First-principles data

compound, system, method, remark, result
step in which adsorbed CH₂CHCHO and adsorbed O react to give adsorbed CH₂CHCO and adsorbed OH on Ru(0001), -, harmonic transition-state theory on r²SCAN+rVV10//rev-vdW-DF2, the same calculation in rev-vdW-DF2 missed its lab check on barriers, "lg(kf/s⁻¹) at 200 °C, site-normalised, unit coverages -1.7; lg(kf/s⁻¹) at 300 °C, site-normalised, unit coverages 0.9; lg(kf/s⁻¹) at 400 °C, site-normalised, unit coverages 2.7; log10 of the reverse rate constant in s⁻¹ at 300 °C, per site at unit coverages 4.0"
elementary step *RhF₅ + *AlH₃F → *RhHF₅ + *AlH₂F on the Rh(111) surface, -, harmonic transition-state theory on r²SCAN+rVV10//rev-vdW-DF2, "the same calculation in rev-vdW-DF2 missed its lab check on barriers; a much lower path may exist; only an estimate, as no saddle converged; the slab's lower magnetic state isn't used; further bonds break past the saddle", "lg(kf/s⁻¹) at 200 °C, site-normalised, unit coverages -12.6; lg(kf/s⁻¹) at 300 °C, site-normalised, unit coverages -8.1; lg(kf/s⁻¹) at 400 °C, site-normalised, unit coverages -5.0"
surface reaction MoI₂_ads → MoI_ads + I_ads on Mo(110) with 6.2 × 10¹⁴ cm⁻² of preadsorbed O, surface cell area 1.12 nm², harmonic transition-state theory on RPBE//rev-vdW-DF2, "the layer rearranges into a higher form than its reference, and a lower one may exist", "log10(k1/s⁻¹), forward step, T = 200 °C 7.9; log10(k1/s⁻¹), forward step, T = 300 °C 8.7; log10(k1/s⁻¹), forward step, T = 400 °C 9.3; log10 of the reverse rate constant in s⁻¹ at 300 °C, per site at unit coverages 12.7"
reaction Ir(C2H4)2(Cp)* + O* → Ir(C2H4)2* + cyclo[CH(O)CHCHCHCH]* on Ir(211), -, harmonic transition-state theory on r²SCAN+rVV10//rev-vdW-DF2, "the same calculation in rev-vdW-DF2 missed its lab check on barriers; only an estimate, as no saddle converged", "lg(kf/s⁻¹) at 200 °C, site-normalised, unit coverages 2.4; lg(kf/s⁻¹) at 300 °C, site-normalised, unit coverages 4.7; lg(kf/s⁻¹) at 400 °C, site-normalised, unit coverages 6.4; log10 of the reverse rate constant in s⁻¹ at 300 °C, per site at unit coverages -6.9"
F transfer to the surface (SiF₂* → SiF* + F*) on the Si-terminated C54-TiSi₂(111) slab with a preadsorbed Si adlayer of 17.6 atoms nm⁻², surface cell area 1.36 nm², harmonic transition-state theory on r²SCAN+rVV10//rev-vdW-DF2, "the same calculation in rev-vdW-DF2 missed its lab check on clean surfaces' barriers; the surface itself rearranges; the layer rearranges into a lower form than its reference; the layer has a lower arrangement that the search missed; the barrier may be far too high, as the path may not begin at the reactant's lowest pose; the search may have missed a lower arrangement of the layer", "log10(k1/s⁻¹), forward step, T = 200 °C -3.7; log10(k1/s⁻¹), forward step, T = 300 °C -0.8; log10(k1/s⁻¹), forward step, T = 400 °C 1.2; log10 of the reverse rate constant in s⁻¹ at 300 °C, per site at unit coverages 1.2"
the reaction SiClF* → SiCl* + F* on Si-terminated TaSi2(10-12), -, harmonic transition-state theory on r²SCAN+rVV10//rev-vdW-DF2, the same calculation in rev-vdW-DF2 missed its lab check on barriers; the surface itself rearranges, "log10(k1/s⁻¹), forward step, T = 200 °C 8.0; log10(k1/s⁻¹), forward step, T = 300 °C 8.7; log10(k1/s⁻¹), forward step, T = 400 °C 9.2; log10 of the reverse rate constant in s⁻¹ at 300 °C, per site at unit coverages 6.5"
reaction AlH(N(CH3)2)2* → Al(N(CH3)2)2* + H* on Al/Ni-terminated NiAl(110), -, harmonic transition-state theory on r²SCAN+rVV10//rev-vdW-DF2, the same calculation in rev-vdW-DF2 missed its lab check on barriers, "log10(k1/s⁻¹), forward step, T = 200 °C 12.8; log10(k1/s⁻¹), forward step, T = 300 °C 13.1; log10(k1/s⁻¹), forward step, T = 400 °C 13.1; log10 of the reverse rate constant in s⁻¹ at 300 °C, per site at unit coverages 12.2; log10 of the probability of reaction per surface impingement from the gas at 300 °C 0.0"
fragmentation of the adsorbed aluminum amidinate Al(Me-amd)(C₂H₅)₂ into adsorbed Al(Me-amd)(C₂H₅) and adsorbed C₂H₅ on IrAl(110) terminated by a plane of aluminum and iridium atoms, "Me-amd: N,N'-dimethylacetamidinate", harmonic transition-state theory on optB88-vdW//rev-vdW-DF2, the same calculation in rev-vdW-DF2 missed its lab check on barriers, "log10(k1/s⁻¹), forward step, T = 200 °C 13.0; log10(k1/s⁻¹), forward step, T = 300 °C 13.1; log10(k1/s⁻¹), forward step, T = 400 °C 13.1; log10 of the reverse rate constant in s⁻¹ at 300 °C, per site at unit coverages 9.2; log10 of the probability of reaction per surface impingement from the gas at 300 °C 0.0"
step in which adsorbed CH₂CC and adsorbed O react to give adsorbed CHCC and adsorbed OH on Co(0001), -, harmonic transition-state theory on r²SCAN+rVV10//rev-vdW-DF2, the same calculation in rev-vdW-DF2 missed its lab check on barriers, "lg(kf/s⁻¹) at 200 °C, site-normalised, unit coverages 1.7; lg(kf/s⁻¹) at 300 °C, site-normalised, unit coverages 3.7; lg(kf/s⁻¹) at 400 °C, site-normalised, unit coverages 5.0; log10 of the reverse rate constant in s⁻¹ at 300 °C, per site at unit coverages 5.1"
decomposition of adsorbed Ti(NH₃)I₂ to adsorbed TiI₂ and adsorbed NH₃ on N/Ti-terminated TiN(100), -, harmonic transition-state theory on r²SCAN+rVV10//rev-vdW-DF2, the same calculation in rev-vdW-DF2 missed its lab check on barriers, "log10(k1/s⁻¹), forward step, T = 200 °C 11.7; log10(k1/s⁻¹), forward step, T = 300 °C 11.8; log10(k1/s⁻¹), forward step, T = 400 °C 11.9; log10 of the reverse rate constant in s⁻¹ at 300 °C, per site at unit coverages 12.7"
reaction CpH* → (Cp)* + H* on Mo/N-terminated β-Mo2N(001), -, harmonic transition-state theory on r²SCAN+rVV10//rev-vdW-DF2, the same calculation in rev-vdW-DF2 missed its lab check on barriers, "log10(k1/s⁻¹), forward step, T = 200 °C 1.7; log10(k1/s⁻¹), forward step, T = 300 °C 3.8; log10(k1/s⁻¹), forward step, T = 400 °C 5.4; log10 of the reverse rate constant in s⁻¹ at 300 °C, per site at unit coverages 3.2; log10 of the probability of reaction per surface impingement from the gas at 300 °C 0.0"
the reaction NbCp2* + H* → Nb(Cp)* + CpH* on Si-terminated NbSi2(10-12), -, harmonic transition-state theory on r²SCAN+rVV10//rev-vdW-DF2, "the same calculation in rev-vdW-DF2 missed its lab check on barriers; a lower path, on which other bonds change too, may exist; the barrier may be far too high, as the path may not begin at the reactant's lowest pose; only an estimate, as no saddle converged", "lg(kf/s⁻¹) at 200 °C, site-normalised, unit coverages -5.9; lg(kf/s⁻¹) at 300 °C, site-normalised, unit coverages -2.5; lg(kf/s⁻¹) at 400 °C, site-normalised, unit coverages -0.1; log10 of the reverse rate constant in s⁻¹ at 300 °C, per site at unit coverages -11.2"
reaction Rh(acac)(CO)2* → Rh(acac)(CO)* + CO* on Si-terminated MnP-type RhSi(011) (axes b < a < c), acac: acetylacetonate, harmonic transition-state theory on optB88-vdW//rev-vdW-DF2, "the same calculation in rev-vdW-DF2 missed its lab check on barriers; a lower path, on which other bonds change too, may exist", "log10(k1/s⁻¹), forward step, T = 200 °C 3.9; log10(k1/s⁻¹), forward step, T = 300 °C 5.5; log10(k1/s⁻¹), forward step, T = 400 °C 6.7; log10 of the reverse rate constant in s⁻¹ at 300 °C, per site at unit coverages 2.2; log10 of the probability of reaction per surface impingement from the gas at 300 °C 0.0"
reaction Al(N(CH3)2)2(CH3O)* → Al(N(CH3)2)2* + CH3O* on Al-terminated Al3Ta(110), -, harmonic transition-state theory on optB88-vdW//rev-vdW-DF2, the same calculation in rev-vdW-DF2 missed its lab check on barriers, "log10(k1/s⁻¹), forward step, T = 200 °C 6.2; log10(k1/s⁻¹), forward step, T = 300 °C 7.6; log10(k1/s⁻¹), forward step, T = 400 °C 8.5; log10 of the reverse rate constant in s⁻¹ at 300 °C, per site at unit coverages 11.2; log10 of the probability of reaction per surface impingement from the gas at 300 °C 0.0"
reaction Mo(OH)* + H* → Mo* + H2O* on Si-terminated hexagonal MoSi2(10-11), -, harmonic transition-state theory on rev-vdW-DF2, "this method missed its lab check on barriers; the saddle is only one stage's, and another may be higher; DFT didn't follow the whole path", "lg(kf/s⁻¹) at 200 °C, site-normalised, unit coverages -7.2; lg(kf/s⁻¹) at 300 °C, site-normalised, unit coverages -3.8; lg(kf/s⁻¹) at 400 °C, site-normalised, unit coverages -1.4; log10 of the reverse rate constant in s⁻¹ at 300 °C, per site at unit coverages 10.5"
formation of SiCl₃* and Me-amd* from SiCl₃N(C(CH₃)(NCH₃))(CH₃)* on the Ni-terminated (100) facet of δ-Ni₂Si (indexed with b < a < c), "Me-amd: N,N'-dimethylacetamidinate", harmonic transition-state theory on r²SCAN+rVV10//rev-vdW-DF2, "the same calculation in rev-vdW-DF2 missed its lab check on barriers; a lower, chelated state may have been missed; DFT didn't follow the whole path; further bonds break past the saddle", "log10(k1/s⁻¹), forward step, T = 200 °C 8.6; log10(k1/s⁻¹), forward step, T = 300 °C 9.2; log10(k1/s⁻¹), forward step, T = 400 °C 9.6"
decomposition of adsorbed CHCHCH to adsorbed C₂H₂ and adsorbed CH on Al/Co-terminated CoAl(110), -, harmonic transition-state theory on RPBE//rev-vdW-DF2, -, "log10(k1/s⁻¹), forward step, T = 200 °C 10.3; log10(k1/s⁻¹), forward step, T = 300 °C 10.8; log10(k1/s⁻¹), forward step, T = 400 °C 11.2; log10 of the reverse rate constant in s⁻¹ at 300 °C, per site at unit coverages 2.4"
*SiCl₃CH₃ → *CH₃ + *SiCl₃ on the Si-terminated (110) facet of Mo₃Si, -, harmonic transition-state theory on r²SCAN+rVV10//rev-vdW-DF2, "the same calculation in rev-vdW-DF2 missed its lab check on barriers; only an estimate, as no saddle converged; further bonds break past the saddle", "log10(k1/s⁻¹), forward step, T = 200 °C -5.1; log10(k1/s⁻¹), forward step, T = 300 °C -2.0; log10(k1/s⁻¹), forward step, T = 400 °C 0.2; log10 of the reverse rate constant in s⁻¹ at 300 °C, per site at unit coverages -7.2; log10 of the probability of reaction per surface impingement from the gas at 300 °C -14.0"
splitting of chemisorbed Al(C₂H₅)Br₂ into adsorbed Al(C₂H₅)Br and a bromine adatom on Al-terminated Al₃Ti(110), -, harmonic transition-state theory on RPBE//rev-vdW-DF2, -, "log10(k1/s⁻¹), forward step, T = 200 °C 11.6; log10(k1/s⁻¹), forward step, T = 300 °C 11.7; log10(k1/s⁻¹), forward step, T = 400 °C 11.8; log10 of the reverse rate constant in s⁻¹ at 300 °C, per site at unit coverages 11.3; log10 of the probability of reaction per surface impingement from the gas at 300 °C 0.0"
elementary step SiBr₂(CH₃)₂* + * → SiBr(CH₃)₂* + Br* on W(110), -, harmonic transition-state theory on RPBE//rev-vdW-DF2, "the barrier may be too low, as DFT didn't follow the whole path; the reactant is unbound in this method, so this means little", "log10(k1/s⁻¹), forward step, T = 200 °C 7.9; log10(k1/s⁻¹), forward step, T = 300 °C 8.7; log10(k1/s⁻¹), forward step, T = 400 °C 9.3"
the reaction NH2* + O* → NH* + OH* on Ni/Si-terminated NiSi(010) (axes b < a < c), -, harmonic transition-state theory on rev-vdW-DF2, this method missed its lab check on barriers, "lg(kf/s⁻¹) at 200 °C, site-normalised, unit coverages 3.2; lg(kf/s⁻¹) at 300 °C, site-normalised, unit coverages 4.9; lg(kf/s⁻¹) at 400 °C, site-normalised, unit coverages 6.1; log10 of the reverse rate constant in s⁻¹ at 300 °C, per site at unit coverages 5.7"
elementary step CH₃N* → CH₂N* + H* at the Al/Rh-terminated (110) surface of RhAl, -, harmonic transition-state theory on RPBE//rev-vdW-DF2, -, "log10(k1/s⁻¹), forward step, T = 200 °C 2.8; log10(k1/s⁻¹), forward step, T = 300 °C 4.5; log10(k1/s⁻¹), forward step, T = 400 °C 5.7; log10 of the reverse rate constant in s⁻¹ at 300 °C, per site at unit coverages 5.6"